Within DFT-r2SCAN, ZrCu4Mg (F-43m) is found to have a density ρ of 7.145 g/cm3, an average nearest-neighbour interatomic distance of 2.614 Å, a unit-cell edge length a of 7.005 Å and an avg. NN distance at the Mg site (16 neighbors) of 2.936 Å.
Within DFT-PBEsol, NaScRuH6 (F-43m) is found to have a density ρ of 3.898 g/cm3, an average nearest-neighbour interatomic distance of 1.842 Å, a unit-cell edge length a of 6.682 Å and an avg. NN distance at the Sc site (12 neighbors) of 2.362 Å.
indium selenide chloride (InSeCl) (Pmmn) was studied in HSE06+D3, where its density ρ equals 4.797 g/cm3, its average nearest-neighbour interatomic distance equals 2.611 Å, its unit-cell edge length a equals 3.789 Å, its b lattice parameter equals 5.579 Å, its c-axis length equals 7.509 Å and its avg. NN distance at the In site (6 neighbors) equals 2.684 Å. When InSeCl (CdCl2 type, R-3m) is measured, the density is 4.52 g/cm³ (experimental density, not X-ray).
Within DFT-PBEsol, InSnBi (Fddd) is found to have a density ρ of 8.541 g/cm3, an average nearest-neighbour interatomic distance of 3.208 Å, a unit-cell edge length a of 6.441 Å, a b lattice parameter of 11.39 Å, a c-axis length of 18.76 Å and an avg. NN distance at the In site (10 neighbors) of 3.410 Å.